## Nb3CN2 [Immm], shear strain of +1.5% between the [010] and [001] directions
rVV10 results
electronic DOS in a window of about ±0.2 eV centered on the Fermi energy: 0.373 states/eV per atom

## CaIrO3 [P6_322]
HISS results
electronic DOS in a window of about ±0.2 eV centered on the Fermi energy: 0.370 states/eV per atom

## Y4AuZn [P4/mmm]
hybrid DFT (HSE06) results
electronic DOS in a window of about ±0.2 eV centered on the Fermi energy: 0.922 states/eV per atom

## YPd2Ge2 [P4/nmm]
r2SCAN+rVV10 results
electronic DOS in a window of about ±0.2 eV centered on the Fermi energy: 0.465 states/eV per atom

## Pd4AuNiSn4 [Pm]
DFT-LDA results
remark: doubtful
electronic DOS in a window of about ±0.2 eV centered on the Fermi energy: 0.453 states/eV per atom

## Ti4SnC2Se [P-6m2], pressure: 5 GPa
SCAN results
electronic DOS in a window of about ±0.2 eV centered on the Fermi energy: 0.411 states/eV per atom

## FeCoNi2 [I4/mmm], (001)-plane biaxial strain: +1.2%
optPBE-vdW results
electronic DOS in a window of about ±0.2 eV centered on the Fermi energy: 0.697 states/eV per atom
⟨vF⟩: 3.273 10⁵ m/s
spin polarization around the Fermi energy: -55.67 %
largest single-site spin moment (m_max): 2.739 μB
E(ε) − E(0): 2.902 meV atom⁻¹
half-trace of the in-plane stress tensor (compression negative): 3.323 GPa

## La2CrCu3P4 [P-4m2], on the lattice of La2CrIr3P4
rMGGAC results
remark: doubtful
electronic DOS in a window of about ±0.2 eV centered on the Fermi energy: 0.217 states/eV per atom

## WNi2 [I4/mmm]
DFT-LDA results
electronic DOS in a window of about ±0.2 eV centered on the Fermi energy: 0.590 states/eV per atom
⟨vF⟩: 1.962 10⁵ m/s

## Al4NP2As [Pmm2]
DFT (r2SCAN) results
electronic DOS in a window of about ±0.2 eV centered on the Fermi energy: 0.013 states/eV per atom

## Nb2Mo5 [C2/m]
DFT-LDA results
electronic DOS in a window of about ±0.2 eV centered on the Fermi energy: 0.530 states/eV per atom

## CaZn [Pnma]
r2SCAN+D4 results
electronic DOS in a window of about ±0.2 eV centered on the Fermi energy: 0.704 states/eV per atom

## TiCo2Ni [I-4m2]
DFT (r2SCAN) results
remark: doubtful
electronic DOS in a window of about ±0.2 eV centered on the Fermi energy: 0.663 states/eV per atom
⟨vF⟩: 3.288 10⁵ m/s
spin polarization around the Fermi energy: -47.99 %
largest single-site spin moment (m_max): 1.657 μB

## Hf4MnCu [P4/mmm], uniaxially strained by +1% along [100]
AM05 results
electronic DOS in a window of about ±0.2 eV centered on the Fermi energy: 1.283 states/eV per atom
spin polarization around the Fermi energy: -20.74 %
largest single-site spin moment (m_max): 0.398 μB

## Fe3As [Pm-3n]
optB88-vdW results
electronic DOS in a window of about ±0.2 eV centered on the Fermi energy: 0.713 states/eV per atom
spin polarization around the Fermi energy: -36.91 %
Hill-averaged shear modulus GH: 64.69 GPa
VRH-averaged elastic modulus E: 170.8 GPa
largest single-site spin moment (m_max): 2.314 μB
energy difference ΔE with respect to the Pm-3m phase: -51.82 meV atom⁻¹

## SnNi4S4 [I-42m]
BLYP results
electronic DOS in a window of about ±0.2 eV centered on the Fermi energy: 0.777 states/eV per atom

## ordered Ti2Mo0.5W0.5Ni [P4/mmm]
r2SCAN+rVV10 results
electronic DOS in a window of about ±0.2 eV centered on the Fermi energy: 0.883 states/eV per atom

## BaInP [P6_3/mmc]
optPBE-vdW results
electronic DOS in a window of about ±0.2 eV centered on the Fermi energy: 0.552 states/eV per atom

## ordered RuGe0.4Si0.6 [P2/m]
DFT (PBEsol) results
electronic DOS in a window of about ±0.2 eV centered on the Fermi energy: 0.169 states/eV per atom

## Nb3Al [P4/mmm], +3% shear strain between [110] and [001]
DFT (PBEsol) results
electronic DOS in a window of about ±0.2 eV centered on the Fermi energy: 0.665 states/eV per atom
E(ε) − E(0): 2.699 meV atom⁻¹
shear stress σs: 1.734 GPa

## Ti3Co5Al2 [P4/mmm]
MGGAC results
electronic DOS in a window of about ±0.2 eV centered on the Fermi energy: 0.357 states/eV per atom
spin polarization around the Fermi energy: 73.41 %
largest single-site spin moment (m_max): 1.388 μB

## Ni3AgCu2Al2 [Pmmm], with the lattice vectors of Pt3AgCu2Al2
DFT (r2SCAN) results
electronic DOS in a window of about ±0.2 eV centered on the Fermi energy: 0.469 states/eV per atom
Hill-averaged shear modulus GH: 37.10 GPa
VRH-averaged elastic modulus E: 95.48 GPa
polycrystalline Poisson's ratio ν (Hill average): 0.287
longitudinal sound velocity vl (polycrystalline): 4.252 km/s
vt (polycrystal): 2.324 km/s

## Y2Ga2Sn2N [I4/mmm], with the lattice vectors of Y2Ga2Ge2N
DFT (PBEsol) results
electronic DOS in a window of about ±0.2 eV centered on the Fermi energy: 0.408 states/eV per atom

## Cr3Ir [Pm-3n], (001)-plane biaxial strain: +1.5%
DFT (r2SCAN) results
electronic DOS in a window of about ±0.2 eV centered on the Fermi energy: 1.472 states/eV per atom
E(ε) − E(0): 8.419 meV atom⁻¹